r²SCAN gives Pb4Cd2TeSSe4 (C2) (+0.8% (100) biaxial strain) a strain energy per atom of 0.667 meV per atom and an average in-plane stress (tensile positive) of 0.540 GPa.
PET-OMAD-S (machine-learned potential) predicts that orthorhombic molybdenum diphosphide (Cmc2$_1$, no. 36) (-0.75% uniaxial strain parallel to [100]) has a strain energy per atom of 0.502 meV per atom and a stress along the uniaxial loading direction (positive for tension) of -1.480 GPa.
PET-OMAD-S (machine-learned potential) predicts that Cs2InSb (P21/m) (+1% uniaxial strain along [010]) has a strain energy per atom of 0.302 meV per atom and a stress along the uniaxial loading direction (positive for tension) of 0.204 GPa.
GGA-PBEsol gives orthorhombic VCo$_5$Ga$_6$ (Immm, no. 71) ((010) biaxial strain, ε = +2%) (remark: doubtful) a strain energy per atom of 5.030 meV per atom.
GGA-PBEsol gives triclinic Pd$_2$Au$_8$InSn (P-1, no. 2) ((001) biaxial strain, ε = -2.25%) (remark: doubtful) a strain energy per atom of 6.878 meV per atom.
BEEF-vdW predicts that trigonal Ga$_2$TeS (P-3m1, no. 164) (+0.8% uniaxial strain parallel to [1-100]) has a strain energy per atom of 0.209 meV per atom and a stress along the uniaxial loading direction (positive for tension) of 0.456 GPa.
r2SCAN+D3(BJ) predicts that HfSn4Se10 (P-3m1) (-3% uniaxial strain along [1-100]) has a strain energy per atom of 8.165 meV per atom and a stress along the uniaxial loading direction (positive for tension) of -3.318 GPa.
EAM (force field) gives PdNiAu6 (I4/mmm) (-2% biaxial strain in the (001) plane) a strain energy per atom of 4.343 meV per atom and an average in-plane stress (tensile positive) of -2.310 GPa.
PET-OMAD-S+D3(BJ) (machine-learned potential) predicts that rhombohedral CS$_{14}$ (R-3m, no. 166) ((0001) biaxial strain, ε = +1.5%) has a strain energy per atom of 0.794 meV per atom and an average in-plane stress (tensile positive) of 0.361 GPa.
SevenNet-l3i5 (machine-learned potential) gives monoclinic WO3 (P21/c) (+0.5% biaxial strain in the (010) plane) a strain energy per atom of 0.428 meV per atom and an average in-plane stress (tensile positive) of 1.036 GPa.
MEAM (force field) predicts that Fe2Co (P-3m1) (-1.2% biaxial strain in the (0001) plane) has a strain energy per atom of 4.577 meV per atom and an average in-plane stress (tensile positive) of -5.382 GPa.
PET-MAD-S 1.6 (machine-learned potential) predicts that wurtzite zinc selenide (P6$_3$mc, no. 186) (+1.5% uniaxial strain parallel to [11-20]) has a strain energy per atom of 1.177 meV per atom and a stress along the uniaxial loading direction (positive for tension) of 1.127 GPa.
MACE-MPA-0 (machine-learned potential) gives tetragonal ZrWCoSi$_2$ (I-4m2, no. 119) (+3% biaxial (001) strain at constant perpendicular cell length) a strain energy per atom of 27.95 meV per atom and an average in-plane stress (tensile positive) of 9.188 GPa.
vdW-DF3-opt1 predicts that monoclinic ZrHfSe$_2$Te$_2$ (P2/m, no. 10) (+1.5% uniaxial strain parallel to [100]) has a strain energy per atom of 0.636 meV per atom and a stress along the uniaxial loading direction (positive for tension) of 0.505 GPa.
GGA-PBEsol gives trigonal In$_6$N$_4$PAs (P3m1, no. 156) ((0001) biaxial strain, ε = -1%) (remark: doubtful) a strain energy per atom of 2.147 meV per atom.
GGA-PBEsol predicts that orthorhombic CoAl$_2$SO$_8$ (Cmmm, no. 65) ((001) biaxial strain, ε = +1.6%) (remark: doubtful: two programs disagree under PBEsol) has a strain energy per atom of 5.097 meV per atom.
PET-OMat-S (machine-learned potential) gives Ga6AlPSb6 (Imm2) (-1% biaxial strain in the (001) plane) a strain energy per atom of 1.466 meV per atom and an average in-plane stress (tensile positive) of -0.831 GPa.
MACE-MPA-0 (machine-learned potential) gives tetragonal BaPbTa$_2$O$_6$ (P4/mmm, no. 123) ((001) biaxial strain, ε = -2%) a strain energy per atom of 12.16 meV per atom and an average in-plane stress (tensile positive) of -7.347 GPa.
MACE-MPA-0 (machine-learned potential) gives CaLaZn (I4mm) (+0.8% uniaxial strain along [100]) a strain energy per atom of 0.268 meV per atom and a stress along the uniaxial loading direction (positive for tension) of 0.342 GPa.
PET-OMAD-S+D3(BJ) (machine-learned potential) gives P2-sodium cobalt oxide (+4.5% shear deformation between [1-100] and [0001]) a strain energy per atom of 3.893 meV per atom and a stress in shear of 3.040 GPa.
PET-OMat-S+D3(BJ) (machine-learned potential) predicts that Sn6Ge5Si5 (P3m1) (-1% biaxial strain in the (0001) plane) has a strain energy per atom of 1.840 meV per atom and an average in-plane stress (tensile positive) of -1.147 GPa.
MACE-MPA-0 (machine-learned potential) gives tetragonal MgIn$_2$ (I4/mmm, no. 139) (+4.5% axial strain along [110] at fixed cross-section) a strain energy per atom of 5.839 meV per atom and a stress along the uniaxial loading direction (positive for tension) of 1.545 GPa.
r²SCAN gives rhombohedral Rb$_2$KAu$_3$Bi$_2$ (R-3m, no. 166) (+1.5% shear deformation between [0001] and [11-20]) a strain energy per atom of 0.181 meV per atom and a stress in shear of 0.117 GPa.
vdW-DF-C09 gives hexagonal BaRh$_3$Zn$_2$ (P6/mmm, no. 191) ((0001) biaxial strain, ε = -1.2%) a strain energy per atom of 3.303 meV per atom and an average in-plane stress (tensile positive) of -2.737 GPa.
PET-MAD-S 1.6+D3(BJ) (machine-learned potential) predicts that monoclinic Cd$_5$Hg$_2$STe$_6$ (Cm, no. 8) ((001) biaxial strain, ε = +1.2%) has a strain energy per atom of 1.373 meV per atom and an average in-plane stress (tensile positive) of 0.547 GPa.
PET-OMAD-S (machine-learned potential) gives trigonal InSiO$_3$ (P-31m, no. 162) (-3% uniaxial strain parallel to [1-100]) a strain energy per atom of 6.713 meV per atom and a stress along the uniaxial loading direction (positive for tension) of -5.327 GPa.
MACE-MPA-0 (machine-learned potential) gives monoclinic Pb$_2$BiTaO$_6$ (C2/m, no. 12) ((100) biaxial strain, ε = -1%) a strain energy per atom of 2.142 meV per atom and an average in-plane stress (tensile positive) of -2.250 GPa.
r²SCAN gives orthorhombic Ca$_3$ScNSb$_2$ (Immm, no. 71) (+1% uniaxial strain parallel to [010]) a strain energy per atom of 0.907 meV per atom and a stress along the uniaxial loading direction (positive for tension) of 1.236 GPa.
PET-OMat-S (machine-learned potential) gives monoclinic cobalt(III) selenide (P2$_1$/m, no. 11) (-0.5% uniaxial strain parallel to [001]) a strain energy per atom of 0.089 meV per atom and a stress along the uniaxial loading direction (positive for tension) of -0.320 GPa.
r²SCAN gives monoclinic La$_3$AsS$_3$ (P2$_1$/m, no. 11) (-1.6% uniaxial strain parallel to [001]) a strain energy per atom of 1.791 meV per atom and a stress along the uniaxial loading direction (positive for tension) of -1.235 GPa.
PET-MAD-S 1.6 (machine-learned potential) gives monoclinic SbGa$_3$Se$_4$Te$_2$ (Cm, no. 8) (+1.6% uniaxial strain parallel to [100]) a strain energy per atom of 1.008 meV per atom and a stress along the uniaxial loading direction (positive for tension) of 0.650 GPa.
Buckingham (force field) predicts that anatase titanium dioxide (I4$_1$/amd, no. 141) (+1.5% shear deformation between [001] and [110]) has a strain energy per atom of 0.201 meV per atom and a stress in shear of 0.380 GPa.